Computed values

At the r2SCAN+rVV10 level, CsRbBi (No. 160) shows an in-plane electron effective mass m*_ab of 0.26 m0 and an electron effective mass along the c axis of 0.69 m0.
According to r2SCAN, Cs2SrNb2O7 (C2/m) has an electron effective mass along the a axis of 0.37 m0 and an electron effective mass along b of 0.41 m0.
At the r2SCAN+rVV10 level, Rb2AuHCl6 (No. 139) shows an in-plane electron effective mass m*_ab of 1.1 m0.
At the r2SCAN+rVV10 level, Ca(H2PO4)2·H2O (No. 2) shows an electron effective mass in a direction tilted 5 degrees from the a axis of 0.54 m0, an effective electron mass at 8° to the b* axis of 0.56 m0 and an electron effective mass m_e* at 4° from the (001) normal of 0.69 m0.
According to r2SCAN, Sr2CaO3 (No. 164) has an in-plane electron effective mass m*_ab of 0.53 m0 and an electron effective mass along the c axis of 0.55 m0.
According to r2SCAN+rVV10, RbAgYBr6 (No. 5) has an electron effective mass along b of 4.5 m0 and an electron effective mass along an axis tilted 22 degrees from [101] of 25 m0.
At the r2SCAN+rVV10 level, NaNbOCl4 (C2) shows an effective mass m_n* for electrons 3° away from the c axis of 0.72 m0, an electron effective mass along b of 11 m0 and an electron effective mass at 3° from the normal to the bc plane of 26 m0.
At the r2SCAN+rVV10 level, HfSe2 (hafnium diselenide) (No. 166) shows an in-plane electron effective mass m*_ab of 0.34 m0 and an electron effective mass along the c axis of 0.85 m0.
At the r2SCAN level, RaCa2MgSi2O8 (No. 147) shows an in-plane electron effective mass m*_ab of 0.38 m0 and an electron effective mass along the c axis of 0.44 m0.
At the r2SCAN level, Na3TeO3F3 (No. 146) shows an in-plane electron effective mass m*_ab of 0.77 m0 and an electron effective mass along the c axis of 0.67 m0.
At the r2SCAN level, high-barium disilicate shows an electron effective mass m_e* at 24° from the (001) normal of 0.48 m0, an electron effective mass along b of 0.49 m0 and an electron effective mass in a direction tilted 24 degrees from the a axis of 0.51 m0.
At the r2SCAN+U level, KMnCr2O8 (No. 2) shows an electron effective mass in a direction tilted 7 degrees from the a axis of 5.7 m0, an effective electron mass at 12° to the b* axis of 18 m0 and an effective mass m_n* for electrons 11° away from the c axis of 46 m0.
According to r2SCAN, Cs2Pd(CO3)2 (C2/m) has an electron effective mass along b of 0.34 m0.
At the r2SCAN level, Ba3Y2MoO9 (No. 71) shows an electron effective mass along the a axis of 0.73 m0, an electron effective mass along the c axis of 4.0 m0 and an electron effective mass along b of 18 m0.
At the r2SCAN+rVV10 level, CsCrP2Se4S3 (No. 5) shows an electron effective mass along b of 2.0 m0, an electron effective mass at 11° from the normal to the bc plane of 5.7 m0 and an effective mass m_n* for electrons 11° away from the c axis of 6.2 m0.
At the r2SCAN+rVV10 level, Tl3La2HoSe6 (No. 12) shows an electron effective mass in a direction tilted 8 degrees from the a axis of 0.58 m0, an electron effective mass along b of 0.89 m0 and an electron effective mass m_e* at 8° from the (001) normal of 2.2 m0.